Calculated properties

Crystal, Space group, Method, Magnetic moment per atom [μ_B/atom]
trigonal Ge₂S₃, "P3̄1m, #162", DFT-HSE06, 0.00